Simulation summary

BN (space group F-43m), Cu on B's site, charge +1, spin 3/2, about Td symmetry, nucleus: B with 4 N at 1.54 to 1.57 Å, 2.61 Å from the atom with the most spin, mean of 12 alike
functional: HSE06
remark: in a test radical the isotropic part was over 25% off the all-electron value
principal ¹¹B hyperfine value (smallest in size): -2.15 MHz
principal ¹¹B hyperfine value (middle in size): -4.54 MHz
principal ¹¹B hyperfine value (largest in size): -5.33 MHz
core-polarization part of the isotropic ¹¹B hyperfine coupling: 0.26 MHz

wurtzite gallium nitride, Ga-site In paired with Ga-site B, charge +1, spin 1/2, about C1 symmetry, nucleus: B with 3 N at 1.51 to 1.54 Å, part of the defect, 2.78 Å from the atom with the most spin
functional: HSE06
remark: in a test radical the isotropic part was over 25% off the all-electron value
principal ¹¹B hyperfine value (smallest in size): -0.75 MHz
principal ¹¹B hyperfine value (middle in size): -0.77 MHz
principal ¹¹B hyperfine value (largest in size): 1.27 MHz
core-polarization part of the isotropic ¹¹B hyperfine coupling: 0.85 MHz